crystal; symmetry; system; theory; result
hexagonal Rh₄Co₅Ni; P6̄m2; under uniaxial strain of +3% in the [112̄0] direction, other dimensions fixed; PBEsol; "mean distance to the nearest neighbour 2.492 Å; shortest distance from Ni to its first shell of neighbours 2.453 Å; longest distance from Ni to its first shell of neighbours 2.665 Å"
cubic Cs₂RbRhO₆; Fm3̄m; +2% (001) biaxial strain, out-of-plane dimension fixed; r2SCAN; "mean distance to the nearest neighbour 2.233 Å; shortest distance from Rb to its first shell of neighbours 2.723 Å; longest distance from Rb to its first shell of neighbours 2.806 Å"
Ba2Fe2O5; P4/mmm; spins 90° spiral; PBEsol; mean distance to the nearest neighbour 2.105 Å
monoclinic CH₇N₇O₄; Pc; -3% (001) biaxial strain, out-of-plane dimension fixed; r2SCAN+D3(BJ); "mean distance to the nearest neighbour 1.115 Å; shortest distance from O to its first shell of neighbours 1.222 Å; longest distance from O to its first shell of neighbours 1.245 Å"
layered perovskite Sr₂TiO₄; -; under uniaxial strain of +4.5% in the [110] direction, other dimensions fixed; PBEsol; "mean distance to the nearest neighbour 2.122 Å; shortest distance from Sr to its first shell of neighbours 2.485 Å; longest distance from Sr to its first shell of neighbours 2.869 Å"
tetragonal Bi₂O₂Te; I4/mmm; +3% shear, axes [100] and [001]; HSE06; "mean distance to the nearest neighbour 2.520 Å; shortest distance from Te to its first shell of neighbours 3.360 Å; longest distance from Te to its first shell of neighbours 4.401 Å"
tetragonal CuPO₃; P4₂/mnm; -; PBEsol; mean distance to the nearest neighbour 1.647 Å
InB3N2P2; Pmm2; +3% biaxial strain in the (010) plane, other dimensions held; r2SCAN+rVV10; "mean distance to the nearest neighbour 1.756 Å; shortest distance from N to its first shell of neighbours 1.414 Å; longest distance from N to its first shell of neighbours 1.745 Å"
tetragonal CoAu₄Ni₂Cu; P4mm; -; PBEsol; "mean distance to the nearest neighbour 2.653 Å; mean distance from the Au site to its 12 nearest neighbours 2.700 Å"
rhombohedral CuPdSn₆; R3̄; constrained to the CuAuSn₆ lattice; PBEsol; "mean distance to the nearest neighbour 2.669 Å; mean distance from the Pd site to its 6 nearest neighbours 2.693 Å"
tetragonal CaAg₂Si₂; I4/mmm; +2.4% (100) biaxial strain, out-of-plane dimension fixed; r2SCAN; "mean distance to the nearest neighbour 2.629 Å; shortest distance from Ag to its first shell of neighbours 2.634 Å; longest distance from Ag to its first shell of neighbours 2.660 Å"
FeCoPdMn; I-4m2; on the lattice of FePtPdMn; PBEsol; "mean distance to the nearest neighbour 2.651 Å; mean distance from the Co site to its 12 nearest neighbours 2.679 Å"
rhombohedral LuNdO₂; R3̄m; constrained to the GdNdO₂ lattice; PBEsol; "mean distance to the nearest neighbour 2.378 Å; mean distance from the Lu site to its 6 nearest neighbours 2.303 Å"
tetragonal Y₂Mn₃FeSi₄; P4̄m2; +3% shear, axes [001] and [110]; PBEsol; "mean distance to the nearest neighbour 2.438 Å; shortest distance from Si to its first shell of neighbours 2.294 Å; longest distance from Si to its first shell of neighbours 2.472 Å"
Ga4Al2N3AsP2; R3; +2.4% biaxial strain in the (0001) plane, other dimensions held; r2SCAN; "mean distance to the nearest neighbour 2.098 Å; shortest distance from Al to its first shell of neighbours 2.071 Å; longest distance from Al to its first shell of neighbours 2.091 Å"
tetragonal USiS; P4/nmm; +2.4% (001) biaxial strain, out-of-plane dimension fixed; PBEsol; "mean distance to the nearest neighbour 2.708 Å; shortest distance from S to its first shell of neighbours 2.719 Å; longest distance from S to its first shell of neighbours 2.753 Å"